Computed values

* B₄Ir₄Pr in P4₂/n: r2SCAN (remark: metallic, and in good metals electrons carry most of the heat) K/G 2.75, longitudinal sound velocity vL 5.19 km s⁻¹, vt 2.57 km s⁻¹, Debye-averaged speed of sound 2.89 km s⁻¹, Debye temperature 365 K, glass limit of κ_lat 1.0 W m-1 K-1
* nitrogen (N) in R3̄c: r²SCAN+rVV10 K/G 2.39, longitudinal sound velocity vL 2.08 km s⁻¹, vt 1.08 km s⁻¹, Debye-averaged speed of sound 1.21 km s⁻¹, Debye temperature 132 K, glass limit of κ_lat 0.32 W m-1 K-1; vs experimental value: N (solid): Debye temperature = 68 K
* Sr11Ge4N6 in P4/nbm: r2SCAN K/G 1.43, longitudinal sound velocity vL 4.50 km s⁻¹, vt 2.71 km s⁻¹, Debye-averaged speed of sound 2.99 km s⁻¹, Debye temperature 311 K, glass limit of κ_lat 0.67 W m-1 K-1
* Au₄LaMg₂Y in R3̄m: r2SCAN (remark: metallic, and in good metals electrons carry most of the heat) K/G 3.26, longitudinal sound velocity vL 3.33 km s⁻¹, vt 1.55 km s⁻¹, Debye-averaged speed of sound 1.75 km s⁻¹, Debye temperature 186 K, glass limit of κ_lat 0.46 W m-1 K-1
* FeNiTe in P3̄m1: r²SCAN+rVV10 (remark: metallic, and in good metals electrons carry most of the heat) K/G 2.01, longitudinal sound velocity vL 3.48 km s⁻¹, vt 1.90 km s⁻¹, Debye-averaged speed of sound 2.12 km s⁻¹, Debye temperature 242 K, glass limit of κ_lat 0.59 W m-1 K-1
* Fe₂LaO₈Sr₃ in Amm2: r²SCAN+U K/G 1.81, longitudinal sound velocity vL 6.43 km s⁻¹, vt 3.62 km s⁻¹, Debye-averaged speed of sound 4.03 km s⁻¹, Debye temperature 505 K, glass limit of κ_lat 1.3 W m-1 K-1
* AlBiCu₂S₄ in I4̄2m: r2SCAN K/G 8.72, longitudinal sound velocity vL 4.17 km s⁻¹, vt 1.31 km s⁻¹, Debye-averaged speed of sound 1.50 km s⁻¹, Debye temperature 161 K, glass limit of κ_lat 0.50 W m-1 K-1
* Yb5Pt3 in P63/mcm: r2SCAN (remark: metallic, and in good metals electrons carry most of the heat) K/G 2.14, longitudinal sound velocity vL 2.94 km s⁻¹, vt 1.58 km s⁻¹, Debye-averaged speed of sound 1.76 km s⁻¹, Debye temperature 183 K, glass limit of κ_lat 0.41 W m-1 K-1
* Ni₉Sc₂Zr in R3̄m: r2SCAN (remark: metallic, and in good metals electrons carry most of the heat) K/G 2.32, longitudinal sound velocity vL 6.05 km s⁻¹, vt 3.16 km s⁻¹, Debye-averaged speed of sound 3.54 km s⁻¹, Debye temperature 450 K, glass limit of κ_lat 1.3 W m-1 K-1
* CuAu5Zn4 in P4/mmm: r2SCAN (remark: metallic, and in good metals electrons carry most of the heat) K/G 7.07, longitudinal sound velocity vL 3.43 km s⁻¹, vt 1.18 km s⁻¹, Debye-averaged speed of sound 1.35 km s⁻¹, Debye temperature 161 K, glass limit of κ_lat 0.52 W m-1 K-1
* Ag₃Au₂Ca₂ in C2/m: r2SCAN (remark: metallic, and in good metals electrons carry most of the heat) K/G 3.20, longitudinal sound velocity vL 3.29 km s⁻¹, vt 1.55 km s⁻¹, Debye-averaged speed of sound 1.74 km s⁻¹, Debye temperature 186 K, glass limit of κ_lat 0.46 W m-1 K-1
* La2WO6 in P2/c: r2SCAN K/G 2.31, longitudinal sound velocity vL 5.37 km s⁻¹, vt 2.82 km s⁻¹, Debye-averaged speed of sound 3.15 km s⁻¹, Debye temperature 386 K, glass limit of κ_lat 1.0 W m-1 K-1
* Al₇Y₃Zn₂ in R3̄m: r2SCAN (remark: metallic, and in good metals electrons carry most of the heat) K/G 1.36, longitudinal sound velocity vL 6.33 km s⁻¹, vt 3.86 km s⁻¹, Debye-averaged speed of sound 4.26 km s⁻¹, Debye temperature 476 K, glass limit of κ_lat 1.1 W m-1 K-1
* AuPd₂ScZn₂ in P3̄m1: r2SCAN (remark: metallic, and in good metals electrons carry most of the heat) K/G 4.87, longitudinal sound velocity vL 4.07 km s⁻¹, vt 1.63 km s⁻¹, Debye-averaged speed of sound 1.85 km s⁻¹, Debye temperature 220 K, glass limit of κ_lat 0.65 W m-1 K-1
* Li(N2H4)(BH4) in Cc: r²SCAN+rVV10 K/G 2.37, longitudinal sound velocity vL 5.24 km s⁻¹, vt 2.72 km s⁻¹, Debye-averaged speed of sound 3.05 km s⁻¹, Debye temperature 459 K, glass limit of κ_lat 1.5 W m-1 K-1
* C₆H₈AgN₃O₂ in P2₁: r²SCAN+rVV10 K/G 2.85, longitudinal sound velocity vL 3.92 km s⁻¹, vt 1.92 km s⁻¹, Debye-averaged speed of sound 2.15 km s⁻¹, Debye temperature 306 K, glass limit of κ_lat 0.99 W m-1 K-1
* Ba₃In₂Mg in P4/mmm: r2SCAN (remark: metallic, and in good metals electrons carry most of the heat) K/G 1.66, longitudinal sound velocity vL 2.89 km s⁻¹, vt 1.67 km s⁻¹, Debye-averaged speed of sound 1.86 km s⁻¹, Debye temperature 162 K, glass limit of κ_lat 0.30 W m-1 K-1
* AgCrS₃Sn in Cmcm: r2SCAN K/G 2.27, longitudinal sound velocity vL 4.30 km s⁻¹, vt 2.26 km s⁻¹, Debye-averaged speed of sound 2.53 km s⁻¹, Debye temperature 273 K, glass limit of κ_lat 0.64 W m-1 K-1
* Fe₄Ni₃O₂₄P₆ in P1̄: r²SCAN+U K/G 1.96, longitudinal sound velocity vL 7.10 km s⁻¹, vt 3.91 km s⁻¹, Debye-averaged speed of sound 4.36 km s⁻¹, Debye temperature 585 K, glass limit of κ_lat 1.7 W m-1 K-1
* Zn2Sn2Sb3As in C2: r²SCAN+rVV10 K/G 1.85, longitudinal sound velocity vL 4.01 km s⁻¹, vt 2.25 km s⁻¹, Debye-averaged speed of sound 2.50 km s⁻¹, Debye temperature 241 K, glass limit of κ_lat 0.50 W m-1 K-1
* Bi9Sb in Cm: r²SCAN+rVV10 (remark: metallic, and in good metals electrons carry most of the heat) K/G 2.10, longitudinal sound velocity vL 2.45 km s⁻¹, vt 1.32 km s⁻¹, Debye-averaged speed of sound 1.48 km s⁻¹, Debye temperature 134 K, glass limit of κ_lat 0.26 W m-1 K-1
* weberite-type La₃NbO₇ in Pnma: r2SCAN K/G 1.83, longitudinal sound velocity vL 5.57 km s⁻¹, vt 3.13 km s⁻¹, Debye-averaged speed of sound 3.48 km s⁻¹, Debye temperature 419 K, glass limit of κ_lat 1.1 W m-1 K-1
* BiCoO₅P in P2₁/c: r²SCAN+U K/G 1.99, longitudinal sound velocity vL 4.93 km s⁻¹, vt 2.70 km s⁻¹, Debye-averaged speed of sound 3.01 km s⁻¹, Debye temperature 383 K, glass limit of κ_lat 1.0 W m-1 K-1
* Ba₂NNi₂Sb₂ in C2/m: r2SCAN (remark: metallic, and in good metals electrons carry most of the heat) K/G 2.07, longitudinal sound velocity vL 3.67 km s⁻¹, vt 1.99 km s⁻¹, Debye-averaged speed of sound 2.22 km s⁻¹, Debye temperature 229 K, glass limit of κ_lat 0.51 W m-1 K-1